crystal; symmetry; functional; bulk elastic modulus [GPa]
Bi2OS2; P4/nmm; HSE06+D3(BJ); 78
GaB4As3P2; R3m; PET-OMat-S (machine-learned potential); 115
bismuth indium fluoride (BiInF6); R-3; PET-MAD-S 1.6 (machine-learned potential); 17
lanthanum ruthenium boride (LaRu12B6); R-3m; SevenNet-0 (machine-learned potential); 201
Al3PAsSb; P3m1; PET-OMAD-S+D3(BJ) (machine-learned potential); 69
SbNO; I2_12_12_1; HSE06; 25
Zr3PtPdNiSi3; P-62m; MACE-MPA-0 (machine-learned potential); 162
H3Se2; P1; rev-vdW-DF2; 8